Calculated properties

At the r2SCAN+SOC level, Ag$_{2}$SrSeTe (P3m1, no. 156) (-1.5% biaxial strain in the (10-10) plane) shows a calculated min. direct gap of 0.657 eV.

At the HSE12s level, GaSc$_{3}$In$_{2}$N$_{6}$ (Pm, no. 6) shows a calculated min. direct gap of 2.811 eV.

At the M05-2X level, C2H5N11O2 (P-1) (at 1.5 GPa) shows a calculated min. direct gap of 6.196 eV.

According to r²SCAN, Al$_{3}$GaBP$_{5}$ (R3m, no. 160) (+1% biaxial strain in the (10-10) plane, other dimensions held) has a calculated min. direct gap of 1.231 eV.

At the GLLB-SC level, As$_{4}$S$_{2}$TeSeCl$_{4}$ (Cm, no. 8) shows a calculated min. direct gap of 1.990 eV.

According to evGW0@r2SCAN, CTe$_{2}$ (P4$_{2}$/mnm, no. 136) has a calculated min. direct gap of 3.007 eV.

According to r2SCAN+D3(BJ), C$_{4}$H$_{5}$NO$_{4}$S (P$\bar{1}$, no. 2) (+1.5% biaxial strain in the (001) plane) has a calculated min. direct gap of 4.005 eV.

According to HSE06, Pb$_{2}$FeC$_{6}$N$_{6}$ (P$\bar{3}$, no. 147) has a calculated min. direct gap of 4.811 eV.

At the r²SCAN level, rock-salt NaCl (Fm-3m) (+2.25% biaxial strain in the (110) plane) shows a calculated min. direct gap of 5.867 eV. As measured, unstrained NaCl (Fm-3m) has a band gap of 8.97 eV.

At the HSE06+D3(BJ) level, C4H5N3Se (P-1) (on the lattice of C4H5N3S) shows a calculated min. direct gap of 4.602 eV.

According to HSE06, LiNaSe (Cmme, no. 67) has a calculated min. direct gap of 2.880 eV.

According to SCAN0, C8H4N2 (P21/c) (at 3 GPa) has a calculated min. direct gap of 4.713 eV.